unsupported 6-cation-layer Hf₀.₅Zr₀.₅O₂ (010) slab cleaved from the monoclinic P21/c phase, Hf and Zr in alternate planes, at -3% biaxial strain, bare by r²SCAN+rVV10 (remark: not checked against measurements) => specific surface energy (mean of both faces, relative to the equally strained crystal) 1.7 J/m^2, energy above the unstrained bulk P21/c phase 499.6 meV per cation, energy of the corresponding bulk at the same strain with respect to unstrained monoclinic (P21/c) bulk 51.2 meV per cation, absolute difference in E_vac between the top and bottom surfaces 0.04 eV
a free-standing (011) film of 6 cation layers cut from polar orthorhombic (Pca21) ZrO2, polar axis c, with 1 × (F⁻ added on the positive face and O replaced by F on the negative face) per 38 Å² cell by PBEsol on r²SCAN+rVV10 geometries (remark: not checked against measurements) => specific surface energy (mean of both faces, relative to the crystal and free HF and H2O at 0 K) 0.8 J/m^2, excess energy over the bulk monoclinic (P21/c) polymorph and free HF and H₂O molecules at 0 K 386.9 meV per cation, bulk energy of the parent phase with respect to monoclinic P21/c bulk 52.3 meV per cation, E_vac(P+ face) − E_vac(P− face) 1.74 eV
a free-standing (111) film of 5 cation layers cut from monoclinic (P21/c) HfO2, at +1.5% biaxial strain, bare by PBEsol on r²SCAN+rVV10 geometries (remark: not checked against measurements) => specific surface energy (mean of both faces, relative to the equally strained crystal) 1.5 J/m^2, energy above the unstrained bulk P21/c phase 468.5 meV per cation, energy of the corresponding bulk at the same strain with respect to unstrained monoclinic (P21/c) bulk 13.2 meV per cation, absolute difference in E_vac between the top and bottom surfaces 0.00 eV